Calculated properties

* (100) tetragonal GeSc2Te4 surface (#119), film 5.8 angstroms in thickness: PBEsol IP 4.95 eV
* orthorhombic thallous iodide (#63), 2D slab, 2-layer-thick film: LDA IP 5.28 eV; vs measured: TlI (Cmcm): ionisation energy 5.6 eV (p-type)
* aluminum nitride, 2D slab: PBE+D4 IP 5.30 eV
* S6Sn2Zr, neutral vacancy on the S sublattice (V_S) (next to 2 Sn and 1 Zr) in a sheet, 27-site supercell: PBE0@PBE (remark: doubtful) IP 6.83 eV
* (111) cubic calcium chloride surface (#225), film 11.5 angstroms in thickness: r2SCAN IP 7.69 eV
* (110) tetragonal ordered Mg0.5Zn0.5O surface (#123), film 12.6 angstroms in thickness: LDA IP 4.75 eV
* (11-20) trigonal AlB2P3 surface (#156), film 3.4 angstroms in thickness: RPBE IP 5.40 eV
* ordered Sb2Se0.5Te2.5, neutral vacancy on the Te sublattice (V_Te) (site 1 of 3) in a sheet, 20-site supercell: PBEsol+D3(BJ) (remark: doubtful) IP 4.62 eV
* monoclinic ordered BiSbSe1.5Te1.5 (#8), 2D slab, 2-layer-thick film: r2SCAN+rVV10 (remark: doubtful) IP 5.57 eV
* (010) monoclinic ordered AlP0.4As0.6 surface (#8), film 7.9 angstroms in thickness: HSE03 IP 5.89 eV
* (110) half-Heusler lithium zinc nitride surface, film 7.0 angstroms in thickness: PBE IP 2.87 eV
* (10-11) ilmenite sodium niobium oxide surface, film 4.5 angstroms in thickness: PBE IP 6.47 eV
* Cd3SSeTe (P3m1), (11-20) surface, 8.7 Å film: HSE06 IP 6.09 eV
* (11-20) trigonal GeSi4Sn surface (#156), H-terminated 4.0 Å slab: LDA IP 5.16 eV
* (010) monoclinic As3GaIn2 surface (#9), film 19.0 angstroms in thickness: HSEsol IP 5.31 eV
* (11-20) rhombohedral zinc germanium nitride surface (#160), film 8.1 angstroms in thickness: BLYP IP 5.21 eV